Calculated properties

At the transition-state theory on rev-vdW-DF2//r2SCAN+rVV10 level, the reaction O-H* + HfCpCl3 → O-Hf(C5H5)Cl2* + HCl (HfCpCl3 = trichloro(cyclopentadienyl)hafnium) at a full inhibitor layer of bis(dimethylamino)dimethylsilane (bound by SiMe2(NMe2)2 + H* → SiC4H12N* + C2H7N; 2.1 per nm²) on amorphous SiO2 with 4.1 OH per nm² (1.45 nm² cell, gas at 10 Pa) (remark: not checked against measurements; one patch of a glass that a learned potential made; the slab has a lower form; with estimated vibrations) shows a log10 of the net rate per site in s⁻¹, ignoring competing reactions (150 °C) of -8.1, a log10 of the net rate per site in s⁻¹, ignoring competing reactions (250 °C) of -7.1 and a log10 of the net rate per site in s⁻¹, ignoring competing reactions (350 °C) of -6.4.